Computed values

a Si dangling bond with three Si back-bonds near the SiO2/Si0.75Ge0.25(001) interface, the Si0.75Ge0.25 strained to Si (0.8 Å into the Si0.75Ge0.25 from interface 2) was studied in HISS (remark: one site in one model; one charge is only metastable; the same calculation in HSE06 failed its lab check on Si and SiC), where its transition level above valence band of Si0.75Ge0.25 (+1/0) equals -0.24 eV.